Computed values

According to r2SCAN+rVV10//rev-vdW-DF2, Pt(PF3) adsorbed on Si-terminated PtSi(011) (axes b < a < c) (remark: the same calculation in rev-vdW-DF2 missed its lab check) has an energy of formation from Pt(s), HF(g), PH3(g) and H2(g) of -3.21 eV.

According to rev-vdW-DF2//r2SCAN+rVV10, the etch step (*O)2SiF2 + MeOH(g) → (*O)SiF2(OCH3) + *OH (MeOH breaking the Si-O back bond; once the site has reacted with 1 HF) on SiO2(101) surface in the α-cristobalite phase with a silanol number of 4.9 OH/nm² (single silanols) (1.63 nm² slab model) (remark: r2SCAN+rVV10 missed its lab check on barriers; a higher saddle may lie on the way) has an E(TS) − E(adsorbed reactants) of 1.20 eV, an ETS (relative to separated reactants) of 0.44 eV and an Ea (reverse) of 0.47 eV.

At the RPBE level, In [I4/mmm] (body-centred tetragonal structure, in tension along [100], other stresses relaxed) (remark: the same calculation in r2SCAN missed its lab check; in r2SCAN the structure is unstable, or nearly so, even before it's strained; so low a stress is rough, and there may be a later peak; the functionals may not fail in the same way; earlier instabilities weren't tested) shows an ideal tensile strength (ITS, first local maximum in true stress) of 0.65 GPa.

At the HSE06 on r2SCAN geometries level, an H atom (neighbours Zn at 1.73 Å (which has 4 O), Zn at 2.02 Å (5 O); nearest O at 2.45 and 2.50 Å) with the most spin in its sphere at interstitial H (charge 0; as H on metal; nearest metals Zn at 1.7 Å, Zn at 2.0 Å, Zn at 3.0 Å, Zn at 3.2 Å and In at 3.3 Å) in non-crystalline In–Ga–Zn oxide with [In]:[Ga]:[Zn] = 1:1:4 (remark: a learned potential made the glass; the structure isn't a minimum in HSE06; this form is never the stable one in HSE06) shows an A_iso(¹H) of 956 MHz, a principal value of A(¹H) with the smallest magnitude of 954 MHz, an A_mid(¹H) (hyperfine principal value of intermediate magnitude) of 955 MHz and a strongest principal hyperfine coupling to the hydrogen-1 nucleus of 958 MHz.

At the HSE06 ΔSCF on r2SCAN+rVV10 geometries level, a Hf atom (bonded to 4 I, and to O of the surface) of intact adsorbed HfI4 on OH- and H-passivated Si(100)-2×1 (one of each per dimer, OH lining one side of the row and H the other) (adsorption density 0.85 nm⁻²) (remark: its lab check passed, but had no case like this; its calibration, in a metal, may not carry over; less sure, as electrons probably drifted into a level that the hole pulls down; less sure for a transition metal in a compound) shows a Hf 4f7/2 core-electron binding energy (CEBE) from the adsorbate-free substrate's vacuum level on a scale anchored to one measured line of 21.63 eV.

According to a collision-limit estimate on ωB97M(2)//PBE0-D3(BJ), the gas-phase reaction BH2(vinyl) → BH2 + vinyl (remark: not checked against measurements) has an upper limit of log10 k∞ (k∞ in s⁻¹) at 200 °C of -36.1, an upper limit of log10 k∞ (k∞ in s⁻¹) at 300 °C of -26.6 and an upper limit of log10 k∞ (k∞ in s⁻¹) at 400 °C of -19.8.

At the dielectric-dependent range-separated hybrid r2SCAN level, chlorine ad-atom on a single freestanding sheet of 2H-phase MoSe2 shows a highest accessible stable charge state q of 1 e and a lower end of the range of stable charges of -1 e.

According to B2GP-PLYP-D3(BJ)//ωB97X-D3(BJ), the gas-phase ion-pair formation e⁻ + Cu(NMe2)2 → Cu(NMe2)⁺ + NMe2⁻ + e⁻ (remark: not checked against measurements; a structure keeps a stray imaginary mode) has a 0 K thermochemical threshold energy of 8.19 eV.